Computed values

alpha-germanium monotelluride, +1.5% biaxial strain in the (0001) plane; revPBE; hole effective mass (harmonic mean over directions): 0.261 m0; ΔE vs. the undeformed cell: 3.375 meV per atom; mean in-plane normal stress in the tension-positive convention: 1.168 GPa; vs experiment: GeTe (R3m): hole mass = 0.3 m_e (2e+20 carriers per cm³, density-of-states)
GeSiO₄ (#5), -0.5% uniaxial strain along [001]; PBE+D3(BJ) (remark: doubtful); hole effective mass (harmonic mean over directions): 8.491 m0
KLiNb2O6 (R3); DFT-LDA (remark: doubtful); hole effective mass (harmonic mean over directions): 2.662 m0
Ti₂YKO₆ (#123), at 3 GPa; AM05; hole effective mass (harmonic mean over directions): 1.401 m0
Ge₂SbAsSe₅ (#156); GGA-PBE (remark: doubtful: the gap is so narrow that the bands may be inverted); hole effective mass (harmonic mean over directions): 0.169 m0
ZrGeO₄ (zirconium orthogermanate) (#65); GGA-PBE; hole effective mass (harmonic mean over directions): 1.759 m0
Ba3Ti2ZrO9 (Cmmm); r²SCAN (remark: doubtful); hole effective mass (harmonic mean over directions): 1.383 m0
InAl4As4Sb (Imm2), +2.4% uniaxial strain along [100], other dimensions held; DFT-LDA; hole effective mass (harmonic mean over directions): 0.166 m0; ΔE vs. the undeformed cell: 5.145 meV per atom; uniaxial normal stress (compression negative): 2.773 GPa
AlTaO₄ (aluminium tantalate) (#12), -0.75% uniaxial strain along [010]; GGA-PBEsol; hole effective mass (harmonic mean over directions): 2.606 m0; ΔE vs. the undeformed cell: 0.688 meV per atom; uniaxial normal stress (compression negative): -2.246 GPa
In2Ga6Se5S3 (P3m1); r2SCAN+D3(BJ); hole effective mass (harmonic mean over directions): 0.333 m0
cubic cesium tin tribromide, +2% uniaxial strain along [110]; GGA-PBE; hole effective mass (harmonic mean over directions): 0.076 m0; ΔE vs. the undeformed cell: 0.833 meV per atom; uniaxial normal stress (compression negative): 0.328 GPa
YLuAl2O6 (P-3m1), +1.6% biaxial strain in the (10-10) plane; RPBE; hole effective mass (harmonic mean over directions): 1.250 m0
WTiLi₂F₁₂ (#166), +3% biaxial strain in the (0001) plane, other dimensions held; PBE+D3(BJ) (remark: doubtful); hole effective mass (harmonic mean over directions): 6.914 m0
SiO₂ (silicon dioxide) (#70), +1% uniaxial strain along [100]; GGA-PBEsol; hole effective mass (harmonic mean over directions): 2.304 m0; ΔE vs. the undeformed cell: 0.468 meV per atom; uniaxial normal stress (compression negative): 1.244 GPa
Hf3ZrO8 (P-4m2), -2.4% biaxial strain in the (001) plane; MS2 (remark: doubtful); hole effective mass (harmonic mean over directions): 1.176 m0
LiZn2InS4 (I-42m), at 0.5 GPa; GGA-PBE; hole effective mass (harmonic mean over directions): 0.469 m0
γ-Ti₃Na₂Cl₈; GGA-PBEsol; hole effective mass (harmonic mean over directions): 4.328 m0
In2AlGaO6 (Imm2); GGA-PBE (remark: doubtful); hole effective mass (harmonic mean over directions): 1.804 m0
Mo4SSeTe6 (Pm), -0.75% uniaxial strain along [010]; r²SCAN; hole effective mass (harmonic mean over directions): 1.974 m0
YTaO₄ (yttrium orthotantalate) (#115), at 1.5 GPa; GGA-PBEsol; hole effective mass (harmonic mean over directions): 1.367 m0
W₄SeTe₇ (#156); GLLB-SC (remark: doubtful); hole effective mass (harmonic mean over directions): 0.595 m0
AgNaS (#139); LAK; hole effective mass (harmonic mean over directions): 1.195 m0
InBGaAl₂N₅ (#160); GGA-PBEsol; hole effective mass (harmonic mean over directions): 0.648 m0
Sr2BiTaO6 (Pmm2); GGA-PBEsol (remark: doubtful); hole effective mass (harmonic mean over directions): 1.153 m0